BiSbTe3 (space group P2/m), Pd atom occupying a Bi lattice site, alloy with ordered site occupancies; HSE06 hybrid DFT (remark: this charge state isn't settled); distance from the Pd atom to its nearest neighbour, Te (charge +1): 2.70 Å; displacement of the Pd atom from the lattice site (charge +1): 0.35 Å